An O atom (bonded to 3 In and 1 Ga; to 2 In and 1 Ga without the defect; 2.94 Å from the defect) at an O vacancy holding one H (charge +1; as H on metal; the missing O was bonded to 1 In and 2 Ga; nearest metals Ga at 1.8 Å, In at 1.9 Å, Ga at 2.2 Å, Ga at 3.6 Å and Ga at 3.7 Å) in In-Ga-Zn oxide (amorphous, 1:2:1 metal atomic ratio) was studied in LAK on r2SCAN geometries (remark: such values missed their lab check; a learned potential made the glass; includes a lasting rearrangement of the glass), where its quadrupole coupling C_Q of ¹⁷O equals 3.55 MHz.
Within HSE06 on r2SCAN geometries, an O atom (bonded to 2 In and 1 Ga; to 2 In, 1 Ga and 1 Zn without the defect; 2.75 Å from the defect) at interstitial H (charge -1; as H on metal; nearest metals Zn at 1.6 Å, Zn at 1.8 Å, Ga at 2.8 Å, Ga at 3.0 Å and In at 3.1 Å) in amorphous phase of InGaZnO4 (3 K/ps quench) (remark: such values missed their lab check; a learned potential made the glass; usually not the lowest form at this charge) is found to have a quadrupole coupling C_Q of ¹⁷O of 4.72 MHz.
Within HSE06 on r2SCAN geometries, an O atom (bonded to 3 Ga; 3.07 Å from the defect) at interstitial H (charge +1; as a hydroxyl; nearest metals Ga at 2.5 Å, Ga at 2.6 Å, Ga at 2.6 Å, Ga at 3.2 Å and Ga at 3.3 Å) in amorphous Ga2O3 (remark: such values missed their lab check; a learned potential made the glass) is found to have a quadrupole coupling C_Q of ¹⁷O of 5.34 MHz.
Within r2SCAN, an O atom (bonded to 3 In and 1 Ga at 1.93 to 2.29 Å) in indium gallium oxide (amorphous, 3 In per 1 Ga) (defect-free, quenched sample 4) (remark: such values missed their lab check; a learned potential made the glass) is found to have a quadrupole coupling C_Q of ¹⁷O of 2.67 MHz and a field-gradient asymmetry η of 0.56.
An O atom (bonded to 3 Ga at 1.84 to 1.96 Å) (the higher in coupling of 2 such) in amorphous In-Ga oxide (In:Ga = 1:2) (defect-free, quenched sample 2) was studied in r2SCAN with semicore states (remark: such values missed their lab check; a learned potential made the glass), where its quadrupole coupling C_Q of ¹⁷O equals 6.43 MHz.
Within HSE06 on r2SCAN geometries, an O atom (bonded to 3 In and 1 Ga; 3.66 Å from the defect) at an O vacancy holding two H (charge +2; as one H on metal and a hydroxyl; the missing O was bonded to 2 In, 1 Ga and 1 Zn; nearest metals Zn at 1.9 Å, In at 2.2 Å, Ga at 2.4 Å, In at 2.6 Å and Zn at 3.2 Å) in In-Ga-Zn oxide (amorphous, 2:1:2 metal atomic ratio) (remark: such values missed their lab check; a learned potential made the glass) is found to have a quadrupole coupling C_Q of ¹⁷O of 2.51 MHz.
An O atom (bonded to 3 In at 2.01 to 2.22 Å) in amorphous In-Ga-Zn oxide (In:Ga:Zn = 10:1:1) (defect-free, quenched sample 4) was studied in LAK on r2SCAN geometries (remark: such values missed their lab check; a learned potential made the glass), where its quadrupole coupling C_Q of ¹⁷O equals 3.50 MHz.
An O atom (bonded to 1 In and 2 Ga; 3.63 Å from the defect) at interstitial H (charge -1; as a hydroxyl; nearest metals Ga at 2.3 Å, Ga at 2.4 Å, In at 2.6 Å, Ga at 2.8 Å and Ga at 3.0 Å) in indium gallium oxide (amorphous, 1 In per 5 Ga) was studied in r2SCAN (remark: such values missed their lab check; a learned potential made the glass; metals trap two of the electrons, and in HSE06 such forms are almost never as stable as charge +1), where its quadrupole coupling C_Q of ¹⁷O equals 6.32 MHz and its field-gradient asymmetry η equals 0.53.